DFT results

Compound  Space group  Case  Functional  Computed band gap energy Eg from DD-RSH-CAM [eV]
WSI  F-43m  -  DD-RSH-CAM  2.25
PbZnF6  R-3  against: GaN  DD-RSH-CAM  7.45
CsAsO3  R-3  -  DD-RSH-CAM  6.45